{"formula": "HfCoP", "sg": "P-62m, #189", "case": "in the unit cell of NbCoP", "xc": "DFT (PBEsol)", "remark": "doubtful", "electron-phonon resistivity at 300 K [uOhm cm]": 91.7}